r²SCAN gives Zr₆SiTe₂ [#189] a maximum ρλ over the transport axes of 29.3 ×10⁻¹⁶ Ω m² and a transport spin polarization of -7 %.